Task: estimate the LDA result for Zr<sub>2</sub>Ge in I4/mcm (compare: mixture).
Answer: V<sub>LDA</sub> 18.96 Å3/atom and E<sub>form</sub> calculated within the LDA -0.807 eV atom⁻¹